DFT results

Pt2NiAgCo8 (space group P2/m), -1% uniaxial strain along [010] / BEEF-vdW / N(E) within ~0.4 eV of EF: 1.055 states/eV per atom / spin polarization around the Fermi energy: -69.34 % / largest single-site spin moment (m_max): 1.751 Bohr magnetons